Computed values

| Compound | Symmetry | System | Functional | Remark | Result |
|---|---|---|---|---|---|
| InAl2BP4 | R3m | Sn substituting for Al (site 1 of 2), 1 in 8 | GGA-PBEsol | - | computed largest spacing between adjacent energy levels near the Fermi level 0.341 eV; computed energy of the lowest unoccupied state relative to the highest occupied state 0.000 eV |
| SrHfO₃ | #127 | - | BLYP | - | cell volume per atom 14.4 Å³ per atom |
| VIr₂Zn | #123 | - | PET-OMAD-S (machine-learned potential) | - | K_0 238 GPa |
| CaZrSi2O7 | C2 | Bi substituting for Si, 1 in 6 | PET-OMat-S (machine-learned potential) | - | substitution energy 7.20 eV |
| Zr₄TiZn | #65 | - | mBEEF | - | density of states within about 0.2 eV of the Fermi energy 1.218 states/eV per atom |
| MgAg5Ga6 | C2/m | neutral Ga vacancy (site 2 of 2), 36-atom cell | r²SCAN | - | average outward movement of the atoms coordinating the defect site -0.048 Å; largest host-atom relaxation distance 0.202 Å |
| PtAg2 | P2/m | (001) surface, 12.3 Å film | GGA-PBEsol | - | density of states within about 0.2 eV of the Fermi energy 0.409 states/eV per atom |
| CaAl₂O₄ | #11 | Re(Al) defect (site 1 of 2), substitution level 1/8 | LDA | doubtful: it includes the strain energy of another functional's geometry | substitution energy 7.46 eV |
| V₅MnRu₄ | #123 | - | SevenNet-0 (machine-learned potential) | - | formation energy per atom -0.27 eV per atom |
| CrP | #109 | (100) slab, slab thickness = 10.5 Å | GGA-PBEsol | doubtful | surface energy σ 2.63 J m⁻² |
| Sn₃PtS₈ | #10 | atomically thin sheet, layer number N = 1 | r²SCAN+D3(BJ) | - | ionization potential 6.69 eV |
| scheelite-type YVO4 | I41/a | Co substituting for V, 1 in 4 | r²SCAN | - | net spin magnetization integrated over the cell 4 μB; largest on-site spin moment 2.405 μB |
| MgYPt₂Si₂ | #164 | (112̄0) slab, slab thickness = 6.3 Å | r²SCAN | doubtful | density of states within about 0.2 eV of the Fermi energy 0.543 states/eV per atom |
| Sc₇Rh₂Se₂ | #44 | - | r²SCAN | - | formation energy per atom -1.11 eV per atom |
| MgSc₄Ag | #123 | - | r²SCAN | - | lattice parameter along the a axis 3.279 Å; length of lattice vector c 12.84 Å; density ρ 3.753 g cm⁻³; average nearest-neighbor distance 3.092 Å; shortest nearest-neighbor distance 2.965 Å |
| SrAg₂GaSi | #107 | (100) slab, slab thickness = 8.9 Å | SOGGA | - | density of states within about 0.2 eV of the Fermi energy 0.364 states/eV per atom |